Calculated properties

According to r2SCAN+rVV10, a polar Pca2_1 Hf0.5Zr0.5O2(001) slab between the (110) faces of two molybdenum electrodes shorted together (8 cation planes thick, ordered alloy, bcc Mo strained to fit the film, abrupt single-domain model, polarization counted from cubic fluorite, polarized from bottom to top, with one O vacancy in the outermost layer at the top interface, one per 79 Å², neutral cell, planes counted from the interface that the polarization points away from) (remark: not checked against measurements) has a defect-induced band shift relative to the Fermi level in cation plane 1 of 0.01 eV, a defect-induced band shift relative to the Fermi level in cation plane 2 of 0.04 eV, a defect-induced band shift relative to the Fermi level in cation plane 3 of 0.06 eV, a defect-induced band shift relative to the Fermi level in cation plane 4 of 0.08 eV, a defect-induced band shift relative to the Fermi level in cation plane 5 of 0.09 eV and a defect-induced band shift relative to the Fermi level in cation plane 6 of 0.08 eV.